compound	case	theory	remark	Cartesian force constant of the bonded pair projected onto the bond axis [eV/Å²]	portion of the band attributable to the stated motion [%]
amorphous InGaZnO4 with a surface OH density of 6.9 nm⁻²	band of the Zn-O stretch of O bonded to Ga, In and Zn (mixed with the In-O stretch of O bonded to Ga, In and Zn; skeletal bend at Ga bonded to five O; one mode per cell) at the reacting site after the step O-H* + ZnEt2 → O-ZnEt* + C2H6, 1.2 nm² cell	r2SCAN+rVV10	one small patch, and a learned potential made the glass; noisy force constants; the product may have lower forms	11.4	41